Computed values

- a-ZrO2/a-Al2O3 interface with a nearby oxygen vacancy, at a depth of 5.4 Å in amorphous ZrO2 from interface 1, 3-fold coordinated by Zr: TASK (remark: one site in one model; a metastable level in HSE06; the glass itself may hold the carrier; a lower structure may be missing; the same calculation in HSE06 missed its lab check) E(+2/+1) − E_V, with E_V of amorphous ZrO2 3.69 eV
- interstitial H near the interface of amorphous ZrO2 on amorphous SiO2, 1.3 Å into the amorphous SiO2 from interface 1, bonded to 1 O at charge +1, bonded to 1 Si at charge -1: HSE06 hybrid DFT (remark: one site in one model; one charge is only metastable; the H stays a proton, with its electrons on the stack's own atoms; this method missed its lab check) E(+1/0) − E_V, with E_V of amorphous ZrO2 5.23 eV, trap depth below the conduction band of amorphous ZrO2, +1/0 transition -0.16 eV, E(+1/0) − E_V, with E_V of amorphous SiO2 6.00 eV, trap depth below the conduction band of amorphous SiO2, +1/0 transition 1.48 eV